Computed values

Task: estimate the r²SCAN result for a Ga atom (neighbours O at 1.87, 1.88, 1.90, 1.95 and 2.18 Å; nearest metal Ga at 2.91 Å; 6.79 Å from the defect) at an O vacancy (charge +1; the missing O was bonded to 4 Ga; nearest metals Ga at 1.8 Å, Ga at 2.0 Å, Ga at 2.2 Å, Ga at 2.4 Å and Ga at 3.0 Å) in amorphous oxide of Ga and Zn in the atomic ratio 5:1 (remark: not checked against measurements; a learned potential made the glass; this method's Ga and In couplings were 30 to 70% too small in two measured radicals; the isotropic part lacks core polarization; this form is never the stable one in HSE06).
Answer: ⁶⁹Ga isotropic hyperfine coupling constant 116 MHz, principal value of A(⁶⁹Ga) with the smallest magnitude 113 MHz, ⁶⁹Ga hyperfine coupling Ayy (intermediate-magnitude principal value) 114 MHz and principal ⁶⁹Ga hyperfine coupling constant of largest magnitude 122 MHz